First-principles data

Compound & Space group & Theory & Enthalpy of formation [eV atom⁻¹] \\
\hline
Ra2Ru2O7 & R-3m & r2SCAN meta-GGA & -1.6 \\